Formula & Space group & System & Method & Remark & Substitution energy [eV] \\
\hline
4Hc-tantalum(IV) selenide & P6₃mc & Te_Se defect (site 2 of 4), site fraction 1/24 & PET-OMAD-S (machine-learned potential) & doubtful: it includes the strain energy of another functional's geometry & 0.75 \\
ScS & P63/mmc & In substituting for Sc, 1 in 16 & PBEsol & - & 4.35 \\